According to r²SCAN, La12GeSi6 (No. 204) has an elastic constant (C11) of 67.5 GPa, an elastic constant (C12) of 26.3 GPa and an elastic constant (C44) of 2.2 GPa. According to r²SCAN, Ba2Ag2Sn (C2/c) has an elastic constant (C11) of 54.2 GPa, an elastic constant (C12) of 28.8 GPa, an elastic constant (C13) of 25.3 GPa, an elastic constant (C22) of 60.4 GPa, an elastic constant (C23) of 26.2 GPa and an elastic constant (C33) of 62.0 GPa. At the r²SCAN level, Co2Mg3Tb4 (No. 10) shows an elastic constant (C44) of 35.5 GPa, an elastic constant (C55) of 35.6 GPa, an elastic constant (C66) of 29.4 GPa, an elastic constant (C15) of 6.5 GPa, an elastic constant (C25) of 1.6 GPa and an elastic constant (C35) of 1.3 GPa. At the r2SCAN+U level, VCaSiO5 (No. 15) shows an elastic constant (C11) of 224 GPa, an elastic constant (C12) of 80.5 GPa, an elastic constant (C13) of 66.0 GPa, an elastic constant (C22) of 334 GPa, an elastic constant (C23) of 89.2 GPa and an elastic constant (C33) of 273 GPa. At the r²SCAN level, Ru2NiTi3 (No. 123) shows an elastic constant (C11) of 370 GPa, an elastic constant (C12) of 128 GPa, an elastic constant (C13) of 131 GPa, an elastic constant (C33) of 326 GPa, an elastic constant (C44) of 85.6 GPa and an elastic constant (C66) of 82.7 GPa. At the r²SCAN level, Zn2CuF8 (No. 12) shows an elastic constant (C11) of 141 GPa, an elastic constant (C12) of 38.5 GPa, an elastic constant (C13) of 55.8 GPa, an elastic constant (C22) of 202 GPa, an elastic constant (C23) of 54.3 GPa and an elastic constant (C33) of 98.9 GPa. At the r²SCAN level, GaO (No. 92) shows an elastic constant (C11) of 112 GPa, an elastic constant (C12) of 89.0 GPa, an elastic constant (C13) of 80.7 GPa, an elastic constant (C33) of 213 GPa, an elastic constant (C44) of 44.6 GPa and an elastic constant (C66) of 62.9 GPa. According to r²SCAN, AgCuRh2Sc4 (No. 166) has an elastic constant (C11) of 171 GPa, an elastic constant (C12) of 95.0 GPa, an elastic constant (C13) of 91.0 GPa, an elastic constant (C33) of 171 GPa, an elastic constant (C44) of 35.7 GPa and an elastic constant (C14) of -3.9 GPa. At the r2SCAN+U level, RbKMnF6 (F-43m) shows an elastic constant (C11) of 34.3 GPa, an elastic constant (C12) of 15.5 GPa and an elastic constant (C44) of 10.5 GPa. According to r²SCAN, RhCoY4 (No. 15) has an elastic constant (C46) of 1.6 GPa. At the r2SCAN+rVV10 level, In2(SO4)3·5H2O (No. 2) shows an elastic constant (C44) of 20.3 GPa, an elastic constant (C55) of 21.0 GPa, an elastic constant (C66) of 22.2 GPa, an elastic constant (C14) of 0.8 GPa, an elastic constant (C15) of 3.1 GPa and an elastic constant (C16) of -2.3 GPa. According to r²SCAN, NiCr3P4 (No. 6) has an elastic constant (C46) of -13.9 GPa. At the r²SCAN level, GaCaLiN2 (No. 14) shows an elastic constant (C11) of 235 GPa, an elastic constant (C12) of 64.9 GPa, an elastic constant (C13) of 58.2 GPa, an elastic constant (C22) of 214 GPa, an elastic constant (C23) of 53.0 GPa and an elastic constant (C33) of 236 GPa. According to r2SCAN+rVV10, Ge2SeS (No. 11) has an elastic constant (C44) of 19.8 GPa, an elastic constant (C55) of 17.5 GPa, an elastic constant (C66) of 41.0 GPa, an elastic constant (C15) of 0.2 GPa, an elastic constant (C25) of 0.3 GPa and an elastic constant (C35) of 0.3 GPa. According to r2SCAN+rVV10, S (No. 5) has an elastic constant (C11) of 24.3 GPa, an elastic constant (C12) of 4.7 GPa, an elastic constant (C13) of 13.5 GPa, an elastic constant (C22) of 18.3 GPa, an elastic constant (C23) of 8.2 GPa and an elastic constant (C33) of 61.8 GPa. At the r2SCAN+U level, MoNbSr2O6 (No. 14) shows an elastic constant (C46) of 4.1 GPa.